{"formula": "W substituting for Ga, with H added, near the a-HfO₂/a-InGa₃Zn₂O₈ interface", "case": "at a depth of 1.5 Å in amorphous InGa₃Zn₂O₈ from interface 1", "xc": "HISS", "remark": "one site in one model; includes a wider rearrangement of the stack; not checked against measurements", "passivation reaction energy referenced to H₂ molecules, with the Fermi level at mid-gap of amorphous InGa₃Zn₂O₈ (negative = exothermic) [eV]": -2.89}
{"formula": "N dangling bond (back-bonded to two Si atoms) with added H near the Si₃N₄/Si(001) interface", "case": "at a depth of 0.6 Å in amorphous Si₃N₄ from interface 2", "xc": "HISS", "remark": "one site in one model; a lower structure may be missing; not checked against measurements", "energy of the passivation reaction with respect to free H₂ molecules, for a Fermi level at the center of the Si bandgap (negative values exothermic) [eV]": -1.23}
{"formula": "Si on Ga's site with added H near the interface of amorphous Al2O3 on amorphous InGaZnO4", "case": "2.1 Å into the amorphous InGaZnO4 from interface 1", "xc": "hybrid DFT (HSE06)", "remark": "one site in one model; not checked against measurements", "passivation reaction energy referenced to H₂ molecules, with the Fermi level at mid-gap of amorphous InGaZnO₄ (negative = exothermic) [eV]": -2.45}
{"formula": "O-deficient site (V_O) with 2 H added, close to the a-HfO₂/a-InGaZn₄O₇ interface", "case": "at a depth of 0.2 Å in amorphous HfO₂ from interface 1", "xc": "HISS", "remark": "one site in one model; the defect moves or rebonds away from this site; a lower structure may be missing; the passivant doesn't stay bonded at the defect; not checked against measurements", "passivation reaction energy referenced to H₂ molecules, with the Fermi level at mid-gap of amorphous InGaZn₄O₇ (negative = exothermic) [eV]": -3.92}
{"formula": "an O vacancy with added H near the interface of orthorhombic Hf0.5Zr0.5O2(100) on amorphous SiO2", "case": "0.3 Å into the orthorhombic Hf0.5Zr0.5O2 from interface 1", "xc": "hybrid DFT (HSE06)", "remark": "one site in one model; the passivant doesn't stay bonded at the defect; includes a wider rearrangement of the stack; its depth differs with its charge; not checked against measurements", "passivation reaction energy (negative if exothermic) exchanging atoms with H2 molecules (Fermi level at mid-gap of orthorhombic Hf0.5Zr0.5O2) [eV]": -0.96}
{"formula": "tungsten on gallium's site with extra hydrogen near the interface of amorphous SiO₂ on amorphous InGaZnO₄, model 2", "case": "at a depth of 2.5 Å in amorphous InGaZnO₄ from interface 1", "xc": "hybrid DFT (HSE06)", "remark": "one site in one model; includes a wider rearrangement of the stack; the passivant doesn't stay bonded at the defect; an unsure charge correction; its depth differs with its charge; not checked against measurements", "passivation reaction energy referenced to H₂ molecules, with the Fermi level at mid-gap of amorphous InGaZnO₄ (negative = exothermic) [eV]": -2.33}
{"formula": "V_In with added H near the a-HfO₂/a-In₂O₃ interface", "case": "at a depth of 3.0 Å in amorphous In₂O₃ from interface 1", "xc": "DFT (r2SCAN)", "remark": "one site in one model; includes a wider rearrangement of the stack; not checked against measurements", "passivation reaction energy referenced to H₂ molecules, with the Fermi level at mid-gap of amorphous In₂O₃ (negative = exothermic) [eV]": -3.22}
{"formula": "O dangling bond (backed by one Si) with added H near the interface of SiO2 on Si(110)", "case": "at a depth of 5.8 Å in amorphous SiO₂ from interface 1", "xc": "hybrid DFT (HSE06)", "remark": "one site in one model; a lower structure may be missing; this method missed its lab check", "energy of the passivation reaction with respect to free H₂ molecules, for a Fermi level at the center of the Si bandgap (negative values exothermic) [eV]": -2.23}